HSE06-D3(BJ)//r²SCAN+rVV10 predicts that the etch step (*N)SiF3 + HF(g) + H2O(g) → *NH + H2O(g) + SiF4(g) (HF breaking the last Si-N back bond, with H2O as the proton's relay; once the site has reacted with 2 HF) on β-Si3N4(0001) surface with 6.0 F atoms and 6.0 NH groups per nm² (supercell cross-section 1.50 nm²) (remark: not checked against measurements) has a simultaneous adsorption energy of both reactant molecules (below zero when bound) of -0.96 eV, a reaction energy from separated reactants to separated products of -0.72 eV, an E(adsorbed products) − E(separated reactants) of -1.45 eV and an E_des (both gaseous products together) of 0.73 eV. PBEsol on HSE06 geometries gives a defect pair of Si at the Zr position and Si at the Zr position (Si_Zr–Si_Zr) in monoclinic ZrO2 (charge +1, spin 1/2, about C1 symmetry, nucleus: Zr with 7 O at 2.04 to 2.37 Å, 2.16 Å from the atom with the most spin) a ⁹¹Zr quadrupole coupling constant CQ of 28.6 MHz and a local spin population from Voronoi analysis of -0.004 electrons. rev-vdW-DF2 predicts that HCOOH on C6H6-precovered Mo(110) (1.7 C6H6/nm²) (cell cross-section 1.75 nm^2) has a q_Bader(ads) of -1.05 e, a work function shift upon adsorption of -0.12 eV and an upper end of the adsorbate's harmonic vibrational spectrum of 3473 1/cm. CCSD(T)//ωB97X-D3(BJ) predicts that the gas-phase dissociative ionization e⁻ + Zr(MeCp)(OMe) → Zr(MeCp)⁺ + OCH3 + 2 e⁻ (remark: not checked against measurements) has a 0 K thermochemical threshold energy of 10.72 eV. r²SCAN+rVV10 predicts that the reaction AsH2C(CH3)3(g) → AsHC(CH3)3* + H* (dissociative adsorption) at two atoms of one trimer (bare As and bare As) on clean GaAs(111)B-2×2 (1.66 nm² cell) has a ΔE_ZPE of the intrinsic activation barrier (adsorbed state → TS) of -0.09 eV, a zero-point correction to ETS, with the separated reactants as the zero of energy of -0.08 eV, a change in zero-point energy on adsorption, before reaction of 0.00 eV and a ZPE contribution to the overall reaction energy, from the separated reactants to the product of -0.01 eV. DD-r²SCAN predicts that a defect pair of substitutional Al and an O interstitial defect (Al_Si–O_i) in Si-I (N↑ − N↓ equivalent to 0 μB at q = +1 and 1 μB at q = 0) (remark: one charge is never the lowest (negative U)) has a (+/0) charge transition level above the VBM of 0.14 eV and a (+/0) charge transition level below the CBM of 1.00 eV. DFT-HSE06 predicts that Al on Mg's site next to B on Mg's site in MgO [Fm-3m] (charge +1, spin 1/2, about Cs symmetry, nucleus: Al with 6 O at 1.91 to 2.07 Å, part of the defect, 3.5 Å from the atom with the most spin) (remark: the sign means little, as η is near 1) has an aluminum-27 nuclear quadrupole coupling eQV_zz/h of -2.30 MHz and an asymmetry parameter η of 0.91. TASK predicts that a regular Si-Si bond with added NH near the interface of SiO2 on relaxed Si0.25Ge0.75(001) (d_int = 0.7 Å (in Si0.25Ge0.75, from interface #2)) (remark: one site in one model; one charge is only metastable; a lower structure may be missing; its rebonding leaves an atom further out short of a bond; the same calculation in HSE06 missed its lab check) has an Et − Ev (0/-1), Si0.25Ge0.75 of 2.33 eV, an Et − Ev (0/-2), Si0.25Ge0.75 of 1.64 eV and an Et − Ev (-1/-2), Si0.25Ge0.75 of 0.96 eV. TASK on r²SCAN+rVV10 geometries gives a shorted capacitor of polar (Pca21) HfO2 (001) between Mo-ended MoN(0001) electrodes (8 cation planes thick, NiAs-type MoN strained to fit the film, abrupt single-domain model, polarization counted from cubic fluorite) (remark: not checked against measurements; the electrode is strained by up to 5.7%) an out-of-plane electric field in the film (negative when opposite to the polarization) of 3.9 MV/cm. r²SCAN+rVV10 gives one H2O molecule in GeSe2 (amorphous) (at one supercell's bottleneck, with a closest H–Se contact of 2.26 Å and its centre 2.05 Å from the nearest atom of the empty host) (remark: a learned potential made the glass; a lower path may be missing) a jump length across the barrier of 4.4 angstrom, a maximum host-atom displacement between the endpoints of the migration step of 0.9 angstrom, a migration energy Em for that individual jump from its shallower side, computed with coarser settings of 0.28 eV and a hopping barrier for that one jump from its deeper minimum, using coarser settings of 0.75 eV. DFT-PBEsol gives the band of the bend of OH bonded to Al (the higher in wavenumber of 2 such; one mode per cell) at the reacting site before the step Al-O-H* + Hf(NMe2)4 → Al-O-Hf(NMe2)3* + HNMe2 (earlier: AlMe3 monomer binds at O-H and loses Me as CH4, then H2O replaces the grafted group's Me with OH, releasing CH4 (twice)) on SiO2(101) (α-cristobalite, 4.9 single silanols/nm²) (supercell cross-section 1.6 nm²) (remark: not checked against measurements; less sure, as it couples to atoms that were held; rough, from few k-points) an IIR per cell (in-plane, x + y) of 240 km/mol. HISS predicts that N at the O position (N_O) in zircon (ZrSiO4) (N↑ − N↓ equivalent to 1 μB at q = +4 and 2 μB at q = +3) (remark: it has rearranged away from the named sites; the same atoms are lower as another defect; one charge is never the lowest (negative U); one vibration describes it poorly; such values missed their lab check) has a S (q = +4, from the q = +3 geometry) of 67, an energy of the effective phonon mode at charge +4, 1D configuration coordinate for the +4/+3 transition of 67 meV, a S (q = +3, from the q = +4 geometry) of 6.5, an energy of the effective phonon mode at charge +3, 1D configuration coordinate for the +4/+3 transition of 58 meV and a PL band width W(0 K) for electron capture by the +4 state of 0.42 eV. ωB97X-D3(BJ) gives the reactant complex of the gas-phase protolysis Cu(hfac)(cod) + HCl → Cu(cod)Cl + Hhfac (singlet; Hhfac: hexafluoroacetylacetone (enol), cod: 1,5-cyclooctadiene, hfac: hexafluoroacetylacetonate) a S − S(separated reactants) at 298 K and 1 bar of -129.9 J/(mol K) and a sum of Hirshfeld charges on the atoms of the first reactant of 0.06 e. detailed balance with unit sticking on RPBE//rev-vdW-DF2 predicts that AlHCl2 adsorbed on Al/Ru-terminated RuAl(110) (remark: the same calculation in rev-vdW-DF2 missed its lab check on binding energies; some starts fell apart, so it may be short-lived) has a common logarithm of the desorption rate coefficient k_des in s⁻¹ at 200 °C of -5.3, a common logarithm of the desorption rate coefficient k_des in s⁻¹ at 300 °C of -1.5 and a common logarithm of the desorption rate coefficient k_des in s⁻¹ at 400 °C of 1.1. transition-state theory on rev-vdW-DF2//r²SCAN+rVV10 predicts that the reaction O-H* + AlHMe2 → O-AlMe2* + H2 (first ligand exchange) on hydroxylated monoclinic HfO2 (-111) with terminal and bridging OH densities of 2.3 and 2.3 nm⁻² respectively (slab area 1.31 nm² per cell) (remark: r2SCAN+rVV10 missed its lab check on barriers) has a log10(kf/s⁻¹) at 100 °C starting from the adsorbed pre-reaction complex of 4.3, a log10(kf/s⁻¹) at 200 °C starting from the adsorbed pre-reaction complex of 6.3, a log10(kf/s⁻¹) at 300 °C starting from the adsorbed pre-reaction complex of 7.6 and a log10(kf/s⁻¹) at 400 °C starting from the adsorbed pre-reaction complex of 8.5. DFT-HSE06 predicts that Sc on Ga's site next to interstitial F in wurtzite GaN [P63mc] (net spin 1 μB at charge 0 and 0 μB at charge -1) (remark: one charge is never the lowest (negative U); from an extrapolated curve; such barriers missed their lab check, and real ones can be far lower) has a Marcus-theory energy barrier to electron capture, initial charge 0 of 0.21 eV, a classical hole-capture energy barrier from the crossing of the configuration-coordinate curves, initial charge -1 of 0.13 eV and a Marcus barrier for valence-band hole capture by the -1 charge state of 0.17 eV. LAK on r²SCAN geometries gives a Ga atom (bonded to 4 O; 3.28 Å from the defect) at an O vacancy holding one H (charge +1; as H on metal; the missing O was bonded to 2 Ga and 1 Zn; nearest metals Ga at 1.5 Å, Ga at 2.1 Å, Zn at 2.3 Å, Ga at 3.3 Å and Ga at 3.4 Å) in amorphous oxide of Ga and Zn in the atomic ratio 1:1 (remark: such values missed their lab check; a learned potential made the glass) a NQCC C_Q for Ga-71 of 19.0 MHz. r²SCAN+rVV10//rev-vdW-DF2 predicts that the surface reaction CC(O)O(ads) → CO2(ads) + C(ads) on oxygen-covered Ru(10-15) (14.8 O atoms/nm²) (cell cross-section 1.35 nm^2) (remark: the same calculation in rev-vdW-DF2 missed its lab check on clean surfaces' barriers; the surface itself rearranges; the layer rearranges into a higher form than its reference, and a lower one may exist; the search may have missed a lower arrangement of the layer) has an Ea,rev (from separately adsorbed products) of 2.21 eV. optB86b-vdW on r²SCAN geometries gives Pd migration by the vacancy mechanism in ZrSi2 [Cmcm] (on Si's site, paired with a vacancy of Si, axes c < a < b) (remark: not checked against measurements; activation energies built on it missed their lab check) an Em in the (010) plane of 1.34 eV, an upper limit on the migration energy for diffusion in all three dimensions of 2.36 eV and a peak energy of the highest impurity–vacancy exchange step, measured from the most strongly bound impurity–vacancy pair of 1.34 eV. DFT-PBEsol gives antipolar orthorhombic Pbca Hf0.5Zr0.5O2 with a strontium cation fraction of 3.12% and a compensating oxygen-vacancy concentration of 1.56% of O sites (epitaxially strained to the (001) plane of the polar phase at 0% biaxial strain, in its own lowest-energy orientation, single Zr16Hf15SrO63 SQS) (remark: not checked against measurements) a shortest pseudocubic lattice parameter of 5.040 angstrom, an intermediate pseudocubic lattice parameter of 5.075 angstrom and a longest edge of the pseudocubic cell of 5.253 angstrom. r²SCAN with a full core hole predicts that an O atom (neighbours Ga at 1.80 Å (which has 4 O), Ga at 1.84 Å (5 O), Zn at 2.01 Å (4 O)) in amorphous oxide of Ga and Zn in the atomic ratio 1:2 (defect-free quenched configuration #4, spectral broadening 1 eV, measured ZnO peak used as the energy calibration standard) (remark: not checked against measurements; a learned potential made the glass) has an O K-edge absorption cross section at the 1st of 4 peaks of 1.09 Mb, an O K-edge XAS intensity at the top of peak 2 of 4 (as a cross section) of 0.88 Mb, an O K-edge XANES peak cross-section (peak 3 of 4) of 0.51 Mb and a σ_peak (O K-edge, peak 4 of 4) of 0.53 Mb. optB88-vdW//rev-vdW-DF2 predicts that Al(CH3)2 on Al-terminated γ-TiAl(110) with 8.8 Cl nm⁻² preadsorbed (cell cross-section 1.37 nm^2) (remark: the same calculation in rev-vdW-DF2 missed its lab check on clean surfaces; the surface itself rearranges; the layer rearranges into a lower form than its reference; an adsorbed state may be short-lived; the search may have missed a lower arrangement of the layer; may include a further rebuilding of the surface; the layer is metastable; it binds differently on the clean surface) has an adsorption energy difference from the bare surface (positive if weaker) of -0.04 eV. RPBE on rescaled r²SCAN geometries predicts that a free-standing (10-11) nanofilm (thickness 0.43 nm) of TaSi2 [P6222] (11 atomic planes, both surfaces truncated at the Si plane 0.67 Å above the next Si plane) (remark: functionals differ widely on its moments) has a density of states at the Fermi level of 0.568 states/(eV atom). binary-encounter-Bethe (BEB) theory on G0W0 levels//ωB97X-D3(BJ) gives gaseous Ga(OH)3 (name: trihydroxogallium) (remark: not checked against measurements) a Maxwellian electron-impact ionization rate coefficient at Te = 2 eV of 9.4e-17 m³/s, a Maxwellian electron-impact ionization rate coefficient at Te = 3 eV of 1e-15 m³/s, a Maxwellian electron-impact ionization rate coefficient at Te = 5 eV of 8.2e-15 m³/s and a Maxwellian electron-impact ionization rate coefficient at Te = 10 eV of 4.9e-14 m³/s. r²SCAN+rVV10 gives the reaction Nb-O + NH3 → Nb-NH2 + H-O of one molecule with one Nb-O bond in Nb2O5 (amorphous) (product, from one representative scissile bond (2.01 Å) with the attacked Nb centre bound to 5 O and the leaving-group O bound to 3 Nb at 105° and 124° to the scissile bond) (remark: a learned potential made the glass; other bonds change too) a net charge on the attacked Nb by Bader partitioning of 2.78 e, a net Bader charge on the departing O of -1.25 e, an atoms-in-molecules (AIM) net charge of the molecule's nitrogen of -1.30 e and a Bader effective charge of the H atom that undergoes transfer of 0.63 e. r²SCAN+rVV10 gives atomic Cl adsorbed on hydroxylated wurtzite ZnO(0001), with 5.6 bridging OH per nm² (adsorbate density 0.92 nm^-2) (remark: not checked against measurements; the program warned about an electronic state; a self-trapped state could be lower; the gap nearly closes, so it's sensitive to the cell and method; the slab has an unscreened polarization field; a bond of the surface opens) a binding energy to the surface (negative if bound) of -2.31 eV and an adsorption energy with respect to 1/2 Cl2(g) of -1.00 eV. DFT (LDA) gives a CuInP2S6-type monolayer of CuSbP2S6 (relaxed from a polar start, dipole pointing up) (remark: not checked against measurements; another form is lower than the polar one) a vacuum-aligned VBM (upper-side vacuum) of -5.722 eV and an E_CBM w.r.t. the vacuum above the top surface of -4.044 eV. DFT-HSE06 gives W on Ga's site with added H near the interface of amorphous SiO2 on β-Ga2O3(-201) (2.6 Å into the β-Ga2O3 from interface 1) (remark: one site in one model) a total spin magnetisation in charge state +4 of 0.00 μB. DFT-HSE06 predicts that a defect pair of C at the N position and a B vacancy (C_N–V_B) in hexagonal BN (at the measured lattice, charge -1, spin 1/2, about C1 symmetry, nucleus: B with 3 N at 1.46 to 1.59 Å, 3.06 Å from the atom with the most spin) (remark: a lower, rearranged state exists; in a test radical the isotropic part was over 25% off the all-electron value) has an isotropic component of the boron-11 hyperfine interaction of -1.53 MHz and an A_dip(¹¹B) (A∥ = A_iso + 2A_dip) of -0.86 MHz. r²SCAN-D4/SMD//B3LYP-D4 predicts that H3PO4-mediated Ga–O bond scission in the Ga2O3 model cluster Ga(OH)F(H2O)-OGa(OH)2(H2O) in water (3 added explicit waters, c(etchant) = 1 mol/L, via initial addition of the new group to the metal) (remark: this method missed its lab check; includes the metal's uptake of water; the metal may hold too few waters; forms with a further bridge, which can be much lower, were left out) has a Gibbs energy change ΔG for forming the prereaction complex from the separated reactants at 25 °C of -68.1 kJ mol⁻¹, a Gibbs free energy of the first transition state (Ga-O bond formation) relative to the separated reactants at 25 °C of -33.5 kJ mol⁻¹, a relative Gibbs energy ΔG of the intermediate (bond uncleaved, incoming non-water group bound to the metal, 25 °C, separated reactants as zero) of -78.7 kJ mol⁻¹, a Gibbs free energy change ΔG on going from the separated reactants to the second TS (Ga–O scission) at 25 °C of -26.6 kJ mol⁻¹ and a free energy of the product complex with respect to the isolated reactants at 25 °C of -72.4 kJ mol⁻¹. DFT-r2SCAN gives vacancy-assisted Os migration in Al2Cu [I4/mcm] (replacing aluminum, with an aluminum-site vacancy as its partner) (remark: not checked against measurements) a solute–vacancy binding enthalpy at 0 K (positive when the pair is bound) of 0.17 eV. harmonic transition-state theory on r²SCAN+rVV10//rev-vdW-DF2 predicts that the conversion of adsorbed CHCHCCCHCHCC and adsorbed oxygen into adsorbed CCHCCCHCHCC and adsorbed OH on Rh(100) (remark: the same calculation in rev-vdW-DF2 missed its lab check on barriers) has a base-10 logarithm of the per-site forward rate constant in s⁻¹ at 200 °C and unit coverages of -0.8, a base-10 logarithm of the per-site forward rate constant in s⁻¹ at 300 °C and unit coverages of 1.5, a base-10 logarithm of the per-site forward rate constant in s⁻¹ at 400 °C and unit coverages of 3.2 and a log10 of the backward rate constant in site⁻¹ s⁻¹ at 300 °C and unit coverages of 1.9.